RPBE at r2SCAN's lattice run on 4H-SiC, P-on-C substitution, polytype 4H, total charge Q = +1, local symmetry C_3v finished: interatomic distance d_P–Si from the defect P, averaged over 4 adjacent Si atoms = 2.148 Å